Computed values

With LAK on r²SCAN geometries, we obtain for an O atom (bonded to 1 In, 1 Ga and 2 Zn; 3.43 Å from the defect) at an O vacancy holding one H (charge +1; as H on metal; the missing O was bonded to 1 In and 3 Zn; nearest metals Zn at 1.9 Å, Zn at 1.9 Å, Zn at 2.3 Å, In at 2.4 Å and Ga at 3.6 Å) in a-InGaZnO4 (cooling rate 270 K/ps) (remark: such values missed their lab check; a learned potential made the glass) a ¹⁷O C_Q of -2.85 MHz.
With LAK on r²SCAN geometries, we obtain for an O atom (bonded to 3 In and 1 Zn; 3.91 Å from the defect) at interstitial H (charge -1; as a hydroxyl; nearest metals Ga at 2.3 Å, In at 2.7 Å, In at 2.7 Å, Zn at 3.1 Å and In at 3.2 Å) in amorphous In-Ga-Zn oxide (In:Ga:Zn = 3:1:2) (remark: such values missed their lab check; a learned potential made the glass; metals trap two of the electrons, and in HSE06 such forms are almost never as stable as charge +1; includes a lasting rearrangement of the glass) a ¹⁷O C_Q of -1.57 MHz.